compound & case & functional & remark & shortest bond from adsorbate N to surface Zn [Å] & shortest bond from adsorbate N to surface O [Å] \\
\hline
atomic N adsorbed on fluorinated wurtzite ZnO(0001), with 5.6 bridging F per nm² & coverage 0.92 per nm² & r2SCAN+rVV10 & the slab has an unscreened polarization field; a bond of the surface opens & 1.92 & 1.39 \\